{"compound": "Y5AsS4", "space_group": "I4/m", "method": "anisotropic Eliashberg theory in r2SCAN", "superconducting transition temperature from anisotropic Eliashberg theory in r2SCAN, including any correction for spin-orbit coupling [K]": 1.7}